DFT results

Hf2Sn2Ge4SO15 (Cm, No. 8), two dopants in close proximity / HSE12+SOC (remark: doubtful: it includes the strain energy of another functional's geometry) / pair interaction energy E_int (negative values indicate attraction): -1.060 eV
In8PoS7Se4 (P1, No. 1), pair arrangement: intermediate / r2SCAN / pair interaction energy E_int (negative values indicate attraction): 0.014 eV
AlGe9Si2 (P1, No. 1), two dopants in close proximity / mBEEF (remark: doubtful: it includes the strain energy of another functional's geometry) / pair interaction energy E_int (negative values indicate attraction): 0.179 eV
La3Y6In9Bi2Te16 (P1, No. 1), two dopants in close proximity / r2SCAN (remark: doubtful: the reference from which the result counts may be unsound) / pair interaction energy E_int (negative values indicate attraction): 0.121 eV